Task: estimate the HSEsol result for ScCuBaSe3 (#11).
Answer: heat of formation -1.74 eV per atom

In experiments on Mn2(SO4)3 (amorphous), the formation enthalpy is -2768 kJ/mol (298 K).
Q: What does DFT-r2SCAN give for Mn2(SO4)3 (R-3)?
A: The heat of formation is -1.59 eV per atom.

Task: estimate the r2SCAN+rVV10 result for Zr4Mg6As5Se5 (#164).
Answer: heat of formation -1.33 eV per atom

Task: estimate the DFT-r2SCAN result for Rb2Pt3S4 (Fmmm).
Answer: heat of formation -0.86 eV per atom